Simulation summary

According to PET-OMat-S+D3(BJ) (machine-learned potential), ordered Hg0.5Zn0.5Te (R3m, no. 160) has a formation enthalpy of -0.21 eV per atom.
According to DFT (PBE), the (11-20) facet of wurtzite AlN (P6_3mc, no. 186) (4.7 Å film) has a surface formation energy of 2.29 J m⁻².
At the revTPSS level, Zn substituting for Al in Al (Fm-3m) (1 in 27) (remark: doubtful: it includes the strain energy of another functional's geometry) shows a substitution energy E_sub of -0.01 eV.
At the HSE06@PBE level, a neutral S vacancy (next to 1 Cd and 3 Zn) in Cd3ZnS2Se2 (P3m1) (32-atom cell) shows a calculated largest energy gap near the Fermi level of 1.699 eV and a calculated E_LUMO − E_HOMO of 1.699 eV.
According to DFT (PBEsol), MgZnCd3In3 (P1) has a mean atomic volume of 21.6 Å^3/atom.
According to DFT-LDA, a freestanding sheet of ordered Sn0.5Ge0.5Se (Pmc2_1, no. 26) (1 layer) (remark: doubtful) has an IP of 4.64 eV.
According to DFT (PBEsol), barium at the yttrium position in yttrium scandium indium nitride (YScIn2N4) (R3m, no. 160) (1 in 4) has a lattice parameter a of 3.337 Å, a c of 32.32 Å, a mean dopant-site bond length (CN = 6) of 2.550 Å and a change in cell volume per atom of 2.744 %.
According to DFT (PBEsol), ordered Mg0.5Zn0.5O (Pmc2_1, no. 26) has a mean atomic volume of 11.9 Å^3/atom.
According to DFT (PBE), a neutral N vacancy (next to 6 Hf) in Hf2Zr2CN3 (P-6m2) (32-atom cell) has a D(E) averaged from about 0.4 eV below to about 0.4 eV above E_F of 0.279 states/eV per atom.
According to DFT (PBE), the (001) facet of γ-TeO2 (17.6 Å film) has an IP of 6.93 eV.
According to DFT (PBEsol), the (101) facet of Zr-Fe compound Zr2Fe (I4/mcm, no. 140) (8.3 Å film) has a D(E) averaged from about 0.2 eV below to about 0.2 eV above E_F of 1.269 states/eV per atom.
At the PET-OMAD-S (machine-learned potential) level, Ga4PN3 (Cm) shows an energy relative to the composition-weighted average of GaP and GaN in their R-3m forms of 53.07 meV/atom.
According to DFT (PBEsol), the (11-20) facet of cerium nickel arsenide (CeNiAs) (P6_3/mmc, no. 194) (6.1 Å film) has a net spin moment of 0.22 μ_B/atom.
According to MACE-MPA-0 (machine-learned potential), the (11-20) facet of Co-Cu compound CoCu (P-6m2, no. 187) (5.0 Å film) has a surface formation energy of 1.83 J m⁻².
According to DFT (PBEsol), a (0001)-oriented film of yttrium oxide (Y2O3) (about 10 Å thick, with Al for the outermost Y) has an IP of 6.25 eV.
At the DFT (PBEsol) level, the (110) facet of Mn-Co-Ni compound MnCoNi2 (Pmmm, no. 47) (4.1 Å film) (remark: not the ground state) shows a vacuum work function of 4.92 eV.
At the DFT (PBEsol) level, V2MoRu (Fm-3m) shows a D(E) averaged from about 0.4 eV below to about 0.4 eV above E_F of 0.629 states/eV per atom.
At the r2SCAN meta-GGA level, Sr4Al2TaNbO12 (I4/mmm) (remark: doubtful) shows a m_h* (harmonic average over directions) of 1.369 m_e.
At the r2SCAN meta-GGA level, neutral interstitial hydrogen in Pt-Tl compound PtTl2 (I4/mcm, no. 140) (24-atom cell, Tl-rich) shows an energy of formation of 0.42 eV.
At the WC level, the (100) surface of C54 TiSi2 (Fddd) (3.6 Å film) shows a D(E) averaged from about 0.2 eV below to about 0.2 eV above E_F of 0.630 states/eV per atom.
At the DFT (PBEsol) level, a neutral In vacancy (next to 1 As and 3 Sb) in In4BAs2Sb3 (Cm) (30-atom cell) shows an average outward relaxation of the first-neighbor shell around the defect of -0.473 Å and a maximum change in position of a host atom of 0.486 Å.
At the DFT (PBEsol) level, a neutral Rh vacancy (site 2 of 2) in Rh (P63/mmc) (36-atom cell) shows an average outward relaxation of the first-neighbor shell around the defect of -0.031 Å and a maximum change in position of a host atom of 0.046 Å.
According to optB88-vdW, the (100) facet of neodymium rhodium silicide (NdRh2Si2) (I4/mmm, no. 139) (4.1 Å film) has a vacuum work function of 3.98 eV.
At the r2SCAN+rVV10 level, phosphorus at the carbon position in rock-salt HfC (1 in 16) shows a D(E) averaged from about 0.4 eV below to about 0.4 eV above E_F of 0.131 states/eV per atom.
At the HSE06@PBE level, the (11-20) facet of CuPt-type In0.5Al0.5P (8.1 Å film) shows an IP of 5.94 eV.
According to r2SCAN meta-GGA, gold at the zinc position in magnesium zinc oxide (Mg2ZnO3) (P2/m, no. 10) (1 in 8) has a lattice parameter a of 5.191 Å, a cell length b of 3.021 Å, a c of 7.372 Å, a mean dopant-site bond length (CN = 6) of 2.281 Å and a change in cell volume per atom of 2.038 %.
At the r2SCAN+SOC level, antimony at the molybdenum position in vanadium molybdenum nitride (VMoN2) (P-6m2, no. 187) (1 in 8) (remark: doubtful: it includes the strain energy of another functional's geometry) shows a substitution energy E_sub of 5.79 eV.
At the rev-vdW-DF2 level, Ti2CTe2 (Fmmm, no. 69) shows a mean atomic volume of 22.4 Å^3/atom.
According to DFT (PBEsol), the (010) surface of Cu2InAlO4 (C2/m) (4.6 Å film) has an IP of 4.71 eV.
According to DFT (PBEsol), a neutral oxygen vacancy in cesium osmium oxide (CsOs2O6) (I4_1/amd, no. 141) (36-atom cell) has an average outward relaxation of the first-neighbor shell around the defect of 0.093 Å and a maximum change in position of a host atom of 0.211 Å.
According to DFT (PBEsol), the (110) facet of V-Au compound VAu4 (I4/m, no. 87) (13.8 Å film) has a vacuum work function of 4.91 eV.
According to DFT (PBE), a neutral lanthanum vacancy in lanthanum silver fluoride (LaAgF4) (R-3m, no. 166) (24-atom cell) (remark: doubtful: the moment doesn't fit the electron count, so bands are partly filled on this k-mesh) has a total spin moment m_s of the cell of 1.5 Bohr magnetons and a highest spin moment of any atom of 0.527 Bohr magnetons.